DFT results

Q: What does r²SCAN give for tetragonal AlMgNS [P4/mmm, #123]?
A: The mean atomic volume is 12.7 Å3/atom.

Q: What does GGA-PBEsol give for trigonal AlGaIn₂As₄ [P3m1, #156]?
A: The mean atomic volume is 25.4 Å3/atom.

Q: What does rVV10 give for TiSn2S6 [P-31m]?
A: The mean atomic volume is 22.5 Å3/atom.

Q: What does GFN1-xTB (tight binding) give for SnGe2Si5 [R3m]?
A: The mean atomic volume is 23.6 Å3/atom.